{"compound": "O vacancy with added NH near the interface of Al2O3 on Al0.25Ga0.75N(0001)", "system": "Al₀.₂₅Ga₀.₇₅N(0001)/a-Al₂O₃, Ga face, interface 1, distance 0.8 Å into a-Al₂O₃", "method": "r2SCAN", "remark": "one site in one model; a nearby site is lower; a lower state of another sort isn't counted; a lower structure may be missing; not checked against measurements", "passivation reaction energy (negative if exothermic) exchanging atoms with N₂ molecules and H₂ molecules at a Fermi level at mid-gap of Al₀.₂₅Ga₀.₇₅N [eV]": -1.93, "passivation reaction energy (negative if exothermic) from NH3, releasing H2 (Fermi level at mid-gap of Al0.25Ga0.75N) [eV]": -0.94}
{"compound": "an O vacancy with added NH near the interface of amorphous Al2O3 on β-Ga2O3(-201)", "system": "1.1 Å into the β-Ga2O3 from interface 1", "method": "r2SCAN", "remark": "one site in one model; not checked against measurements", "passivation reaction energy (negative if exothermic) exchanging atoms with N2 molecules and H2 molecules (Fermi level at mid-gap of β-Ga2O3) [eV]": -1.77, "passivation reaction energy (negative if exothermic) from NH3, releasing H2 (Fermi level at mid-gap of β-Ga2O3) [eV]": -0.78}
{"compound": "As vacancy with added NH near the interface of Al2O3 on As-terminated In0.5Ga0.5As(001)", "system": "1.1 Å below the upper Al₂O₃/As-terminated In₀.₅Ga₀.₅As(001) interface (interface 1), in the In₀.₅Ga₀.₅As", "method": "HSE06", "remark": "one site in one model; not checked against measurements", "passivation reaction energy (negative if exothermic) exchanging atoms with N₂ molecules and H₂ molecules at a Fermi level at mid-gap of In₀.₅Ga₀.₅As [eV]": -1.41, "passivation reaction energy (negative if exothermic) from NH3, releasing H2 (Fermi level at mid-gap of In0.5Ga0.5As) [eV]": -0.30}
{"compound": "an O vacancy with added NH near the interface of amorphous HfO2 on amorphous In2O3", "system": "0.0 Å into the amorphous HfO2 from interface 1", "method": "HSE06", "remark": "one site in one model; a lower state of another sort isn't counted; a lower structure may be missing; the passivant doesn't stay bonded at the defect; the defect moves or rebonds away from this site; its depth differs with its charge; not checked against measurements", "passivation energy relative to N₂ and H₂ molecular reservoirs (negative = exothermic), E_F at midgap of amorphous In₂O₃ [eV]": -0.98, "passivation reaction energy (negative if exothermic) from NH₃, releasing H₂, Fermi level at mid-gap of amorphous In₂O₃ [eV]": 0.13}
{"compound": "O vacancy with added NH near the interface of monoclinic HfO₂(001) on amorphous SiO₂", "system": "2.0 Å into the a-SiO₂ from interface 1", "method": "r2SCAN", "remark": "one site in one model; not checked against measurements", "passivation reaction energy (negative if exothermic) exchanging atoms with N2 molecules and H2 molecules (Fermi level at mid-gap of monoclinic HfO2) [eV]": -1.00, "passivation reaction energy (negative if exothermic) from NH3, releasing H2 (Fermi level at mid-gap of monoclinic HfO2) [eV]": -0.01}
{"compound": "Si dangling bond (backed by three O) with added NH2 near the interface of SiO2 on Si0.75Ge0.25(110) strained to Si", "system": "4.3 Å into the a-SiO₂ from interface 2", "method": "HISS", "remark": "one site in one model; the site was built around H, so may be tight; a lower structure may be missing; not checked against measurements", "passivation reaction energy (negative if exothermic) exchanging atoms with N₂ molecules and H₂ molecules at a Fermi level at mid-gap of Si₀.₇₅Ge₀.₂₅ [eV]": -3.53, "passivation energy ΔE_pass with NH₃ as precursor and 1/2 H₂ as by-product (negative = exothermic), E_F at midgap of Si₀.₇₅Ge₀.₂₅ [eV]": -2.30}
{"compound": "Ge dangling bond (backed by two O and one Ge) with added NH2 near the interface of GeO2 on Ge(001) (model 2)", "system": "1.2 Å into the a-GeO₂ from interface 1", "method": "r2SCAN", "remark": "one site in one model; the site was built around H, so may be tight; a lower structure may be missing; its depth differs with its charge; not checked against measurements", "ΔE_pass vs. N₂ and H₂ molecules, Fermi level at the Ge midgap (exothermic < 0) [eV]": -1.94, "defect passivation energy with NH₃ as the reactant and 1/2 H₂ as the byproduct (Fermi energy at the center of the germanium bandgap, negative if exothermic) [eV]": -0.95}